- weberite-type La3NbO7 (space group Pnma, #62): DFT (PBEsol) theoretical bandgap energy 2.99 eV [measured: La3NbO7 (phase not stated): band gap 3.9 eV (powder)]